First-principles data

* Sc5Ir3 (P63/mcm, No. 193), neutral H_{i}, supercell of 32 atoms, under iridium-rich conditions: SevenNet-l3i5 (machine-learned potential) formation energy -0.51 eV
* (001) YIrO4 surface (P21/c, No. 14), 3.6 Å thick film: hybrid DFT (HSE06) (remark: doubtful: it includes the strain energy of another functional's geometry) surface energy 0.90 J/m2